Simulation summary

iridium nickel oxide (IrNiO<sub>4</sub>), (010) slab, t<sub>film</sub> ≈ 12 Å, surface ∥ parent {110}_tet by r²SCAN (remark: doubtful) -> vacuum work function 6.87 eV
Ca4SnP (space group P4/mmm), (101) surface, 12.3 Å film by r²SCAN+SOC -> vacuum work function 1.99 eV
intermetallic Ir<sub>3</sub>Sn<sub>4</sub> (space group #2) by r²SCAN -> density of states N(E) averaged over approximately E<sub>F</sub> ± 0.4 eV 0.478 states/eV per atom
Y3PtGa3Sn2 (space group P-62m), (10-10) surface, 18.8 Å film by r²SCAN -> average distance from each atom to its closest neighbor 2.786 Å, film thickness (nucleus to nucleus) 17.13 Å, min. internuclear distance 2.587 Å
intermetallic VPd<sub>2</sub>Ag (space group #123), (1 1 0) facet, 7.8 Å thick film by MACE-MPA-0 (machine-learned potential) -> surface energy 1.42 J m⁻²
Cd<sub>3</sub>SSe<sub>2</sub> (space group #156) by rVV10 -> calculated widest gap in the density of states around E<sub>F</sub> 0.322 eV, calculated highest occupied to lowest unoccupied eigenvalue gap 0.322 eV
intermetallic Sc<sub>4</sub>FeBi (space group #15), (0 0 1) facet, 7.7 Å thick film by HSE -> calculated energy band gap 0.00 eV
Ni<sub>7</sub>As<sub>2</sub>Te (space group #139), (1 0 0) facet, 3.8 Å thick film by r²SCAN -> density of states N(E) averaged over approximately E<sub>F</sub> ± 0.2 eV 0.757 states/eV per atom
Pd6Sb2P (space group P-62m) by PET-MAD-S 1.6 (machine-learned potential) -> B<sub>0</sub> 130 GPa
Al5GaInP7 (space group R3m, rhombohedral), neutral missing aluminum atom (VAl) (site 2 of 5), 42-atom supercell, referenced to the pure elements by MACE-MPA-0 (machine-learned potential) -> energy of formation 2.70 eV
Ga2Al3Sb2P3 (space group Cm) by r²SCAN -> volume 23.5 Å³/atom
Mg2AgGaSe4 (space group I-42m) by PET-OMat-S (machine-learned potential) -> C44 22.27 GPa, VRH Poisson's ratio 0.350, longitudinal acoustic velocity (polycrystalline average) 3.966 km s⁻¹, transverse acoustic velocity v<sub>T</sub> in polycrystalline form 1.907 km s⁻¹, elastic Debye temperature θ<sub>D</sub> 214.6 K
CaPb<sub>3</sub>Cu<sub>4</sub>As<sub>4</sub>F<sub>4</sub> (space group #107) by DFT-LDA (remark: doubtful: it includes the strain energy of another functional's geometry) -> formation energy from the elements -1.12 eV atom⁻¹
barium lead sulfide (BaPb<sub>2</sub>S<sub>3</sub>) (space group #164), neutral antisite Pb on the S sublattice (next to 6 Pb), 24 atoms per supercell by optB86b-vdW (remark: doubtful: the moment doesn't fit the electron count, so bands are partly filled on this k-mesh) -> cell spin magnetic moment 1.744 μB, largest local magnetic moment (spin contribution) 0.569 μB
hafnium zirconium niobium sulfide (Hf<sub>2</sub>ZrNb<sub>2</sub>S<sub>10</sub>) (space group #156), vanadium-on-Nb substitution (site 1 of 2), on 1 of 6 sublattice sites by vdW-DF2 (remark: doubtful: it includes the strain energy of another functional's geometry) -> substitution energy 0.06 eV
Ga<sub>6</sub>N<sub>3</sub>P<sub>2</sub>As (space group #6), neutral vacant P site (site 1 of 2), 24-atom simulation cell, with respect to the elemental phases by HSE (remark: doubtful: it includes the strain energy of another functional's geometry) -> energy of formation 2.73 eV
Ga<sub>4</sub>N<sub>3</sub>P (space group #121), neutral vacant P site, 32-atom simulation cell, with respect to the elemental phases by MACE-MPA-0 (machine-learned potential) -> energy of formation 1.70 eV
Mg<sub>3</sub>Zn<sub>3</sub>S<sub>4</sub>Te<sub>2</sub> (space group #156), neutral vacant Mg site (site 3 of 3), 36-atom simulation cell, with respect to the elemental phases by mBEEF (remark: doubtful: it includes the strain energy of another functional's geometry) -> energy of formation 2.92 eV
MgHg<sub>4</sub>S<sub>4</sub>Se (space group #44) by MACE-MPA-0 (machine-learned potential) -> volume 27.1 Å³/atom
intermetallic Co<sub>4</sub>CuAgSn<sub>8</sub> (space group #12) by MACE-MPA-0 (machine-learned potential) -> volume 19.5 Å³/atom
orthorhombic Np, (0 0 1) facet, 3.5 Å thick film by r²SCAN -> vacuum work function 3.09 eV
calcium lanthanum titanium oxide (CaLa<sub>3</sub>Ti<sub>4</sub>O<sub>12</sub>) (space group #6), neutral vacant O site (site 2 of 8), 40 atoms per supercell by PBEsol+DMFT -> largest persistent d-electron local moment in the paramagnet 0.428 μB, maximum equal-time d-shell moment 1.359 μB
In<sub>3</sub>PAs<sub>2</sub> (space group #156), neutral vacant In site (site 6 of 6), 48-atom simulation cell, with respect to the elemental phases by r²SCAN (remark: doubtful) -> energy of formation 3.68 eV
intermetallic Co<sub>2</sub>Pt<sub>2</sub>NiAl (space group #99) by r²SCAN -> largest local magnetic moment (spin contribution) 2.184 μB
K<sub>2</sub>Na<sub>2</sub>SeTe (space group #99), As-on-Te substitution, on 1 of 8 sublattice sites by PBEsol+D3(BJ) -> cell spin magnetic moment 0.999 μB, largest local magnetic moment (spin contribution) 0.295 μB
lithium strontium copper fluoride (LiSrCuF<sub>6</sub>) (space group #149), O-on-F substitution, on 1 of 18 sublattice sites by r²SCAN -> cell spin magnetic moment 7 μB, largest local magnetic moment (spin contribution) 1.238 μB
chromium tin silicide (Cr<sub>12</sub>SnSi<sub>3</sub>) (space group #202) by HSE -> calculated energy band gap 0.00 eV
W3MoSe2Te6 (space group P-6m2), neutral Te vacancy (site 1 of 3), 36-atom cell, from the pure elements by PET-OMAD-S (machine-learned potential) (remark: doubtful: it includes the strain energy of another functional's geometry) -> energy of formation 2.77 eV
intermetallic MoFe<sub>4</sub> (space group #139), (1 0 1) facet, 8.4 Å thick film by r²SCAN (remark: doubtful) -> magnetic moment per atom 2.08 μB per atom
CeTeCl (space group #129) by r²SCAN -> magnetic moment per atom 0.33 μB per atom
Ba<sub>4</sub>Cu<sub>2</sub>O<sub>4</sub>IClBr<sub>2</sub> (space group #38) by MACE-MPA-0 (machine-learned potential) -> transverse acoustic velocity v<sub>T</sub> in polycrystalline form 1.821 km s⁻¹, elastic Debye temperature θ<sub>D</sub> 205.9 K
In<sub>7</sub>As<sub>6</sub>Sb (space group #1) by HSE -> calculated highest occupied to lowest unoccupied eigenvalue gap 0.171 eV